Computed values

| Crystal | System | Method | Remark | Result |
|---|---|---|---|---|
| amorphous-phase InGaZnO$_4$ | In atom (bonded to 5 O; 3.29 Å from the defect) at an O vacancy holding one H (charge -1; as H on metal; the missing O was bonded to 1 In, 1 Ga and 1 Zn; nearest metals In at 1.8 Å, Zn at 1.9 Å, Ga at 2.1 Å, In at 2.7 Å and In at 3.5 Å) | LAK on r2SCAN geometries | such values missed their lab check, which had only other elements; a learned potential made the glass; it may ionize in a larger cell; metals trap two of the electrons, and in HSE06 such forms are almost never as stable as charge +1 | C_Q(¹¹⁵In) -171 MHz |
| amorphous mixed oxide of indium, gallium and zinc in the atomic proportions 4:1:1 | In atom (bonded to 6 O; 3.93 Å from the defect) at an O vacancy (charge 0; the missing O was bonded to 4 In; nearest metals In at 1.6 Å, In at 2.0 Å, In at 2.2 Å, In at 2.6 Å and Ga at 3.7 Å) | r²SCAN | such values missed their lab check, which had only other elements; a learned potential made the glass; it may ionize in a larger cell | C_Q(¹¹⁵In) 290 MHz; EFG asymmetry parameter η 0.24 |
| amorphous mixed oxide of indium, gallium and zinc in the atomic proportions 1:1:2 | In atom (with a share of the trapped electrons; neighbours O at 2.10, 2.14, 2.20 and 2.43 Å; nearest metal Zn at 2.76 Å; 3.35 Å from the defect) at an O vacancy holding one H (charge -1; as H on metal; the missing O was bonded to 1 In, 1 Ga and 2 Zn; nearest metals Zn at 1.9 Å, Zn at 1.9 Å, In at 2.5 Å, Ga at 2.9 Å and In at 3.4 Å) | LAK on r2SCAN geometries | such values missed their lab check, which had only other elements; a learned potential made the glass; it may ionize in a larger cell; metals trap two of the electrons, and in HSE06 such forms are almost never as stable as charge +1; includes a lasting rearrangement of the glass | C_Q(¹¹⁵In) -278 MHz; EFG asymmetry parameter η 0.47 |
| amorphous mixed oxide of indium, gallium and zinc in the atomic proportions 4:2:3 | In atom (bonded to 5 O and 1 H; to 6 O without the defect; 1.92 Å from the defect) at an O vacancy holding one H (charge +1; as H on metal; the missing O was bonded to 2 In and 1 Ga; nearest metals Ga at 1.6 Å, In at 2.1 Å, In at 2.9 Å, In at 3.1 Å and Ga at 3.2 Å) | HSE06 on r2SCAN geometries | such values missed their lab check, which had only other elements; a learned potential made the glass | C_Q(¹¹⁵In) -276 MHz |
| non-crystalline In-Ga oxide of metal composition In:Ga = 3:1 | In atom (bonded to 5 O; 3.69 Å from the defect) at an O vacancy holding one H (charge +1; as H on metal; the missing O was bonded to 2 In and 2 Ga; nearest metals Ga at 2.0 Å, In at 2.1 Å, Ga at 2.3 Å, In at 2.7 Å and Ga at 3.3 Å) | r²SCAN | such values missed their lab check, which had only other elements; a learned potential made the glass; the sign means little, as η is near 1 | C_Q(¹¹⁵In) 213 MHz; EFG asymmetry parameter η 0.99 |
| amorphous In2O3 | In atom (bonded to 5 O; 2.73 Å from the defect) at interstitial H (charge +1; as a hydroxyl; nearest metals In at 2.5 Å, In at 2.6 Å, In at 2.7 Å, In at 2.7 Å and In at 2.7 Å) | LAK on r2SCAN geometries | such values missed their lab check, which had only other elements; a learned potential made the glass | C_Q(¹¹⁵In) 174 MHz |
| amorphous mixed oxide of indium, gallium and zinc in the atomic proportions 10:1:1 | In atom (bonded to 5 O; 3.93 Å from the defect) at interstitial H (charge -1; as a hydroxyl; nearest metals Zn at 2.5 Å, In at 2.6 Å, In at 2.6 Å, In at 3.0 Å and In at 3.3 Å) | LAK on r2SCAN geometries | such values missed their lab check, which had only other elements; a learned potential made the glass; it may ionize in a larger cell; metals trap two of the electrons, and in HSE06 such forms are almost never as stable as charge +1 | C_Q(¹¹⁵In) 144 MHz |
| amorphous mixed oxide of indium, gallium and zinc in the atomic proportions 2:1:2 | In atom (bonded to 5 O at 2.05 to 2.29 Å), defect-free, quenched sample 1 | LAK on r2SCAN geometries | such values missed their lab check, which had only other elements; a learned potential made the glass | C_Q(¹¹⁵In) -164 MHz |
| amorphous mixed oxide of indium, gallium and zinc in the atomic proportions 2:3:1 | In atom (bonded to 5 O; 3.47 Å from the defect) at an O vacancy holding one H (charge -1; as H on metal; the missing O was bonded to 2 In and 1 Ga; nearest metals Ga at 1.8 Å, In at 2.2 Å, In at 2.2 Å, Ga at 3.4 Å and In at 3.5 Å) | HSE06 on r2SCAN geometries | such values missed their lab check, which had only other elements; a learned potential made the glass; it may ionize in a larger cell; metals trap two of the electrons, and in HSE06 such forms are almost never as stable as charge +1; includes a lasting rearrangement of the glass | C_Q(¹¹⁵In) -273 MHz |
| amorphous In-Zn oxide (In:Zn = 1:1) | In atom (bonded to 6 O; 3.93 Å from the defect) at interstitial H (charge -1; as H on metal; nearest metals Zn at 1.7 Å, In at 1.8 Å, Zn at 2.5 Å, In at 2.8 Å and Zn at 3.3 Å) | LAK on r2SCAN geometries | such values missed their lab check, which had only other elements; a learned potential made the glass; usually not the lowest form at this charge | C_Q(¹¹⁵In) 173 MHz |
| amorphous mixed oxide of indium, gallium and zinc in the atomic proportions 2:1:3 | In atom (bonded to 5 O; 2.99 Å from the defect) at an O vacancy (charge +2; the missing O was bonded to 1 In, 1 Ga and 2 Zn; nearest metals Zn at 2.1 Å, Zn at 2.1 Å, In at 2.4 Å, Ga at 2.6 Å and In at 3.0 Å) | r²SCAN | such values missed their lab check, which had only other elements; a learned potential made the glass; the sign means little, as η is near 1 | C_Q(¹¹⁵In) -142 MHz; EFG asymmetry parameter η 0.96 |
| amorphous mixed oxide of indium, gallium and zinc in the atomic proportions 2:2:1 | In atom (bonded to 6 O; to 5 O without the defect; 2.60 Å from the defect) at interstitial H (charge -1; as a hydroxyl; nearest metals Zn at 2.2 Å, In at 2.5 Å, In at 2.6 Å, Ga at 2.7 Å and Zn at 2.7 Å) | r²SCAN | such values missed their lab check, which had only other elements; a learned potential made the glass; metals trap two of the electrons, and in HSE06 such forms are almost never as stable as charge +1; includes a lasting rearrangement of the glass | C_Q(¹¹⁵In) -183 MHz; EFG asymmetry parameter η 0.31 |